Na2Yb(CO3)2F (space group C2/c) / r2SCAN / electron occupation of the 2p subshell per oxygen atom 4.8 / occupied O 2p band center relative to the valence band maximum -3.12 eV / electron occupation of the 2p subshell per fluorine atom 5.6 / occupied F 2p band center relative to the valence band maximum -3.73 eV
Au2Gd5Sb (space group No. 140) / r2SCAN / net magnetization 2.15 T / DOS spin polarization at EF 35 %
Ba3CrZr2O9 (space group C2/m) / r2SCAN+U / magnitude of CQ(Zr) 9.28 MHz / highest pure quadrupole resonance frequency of zirconium 2.73 MHz
Na2O13W4 (space group No. 12) / r2SCAN shifted to the HSE06 gap / refractive index for 589 nm light polarised at an angle of 46° to the a-axis 2.12 / principal index of refraction at λ = 589 nm with vibration direction 39° from c 2.19 / refractive index nb at 589 nm 2.37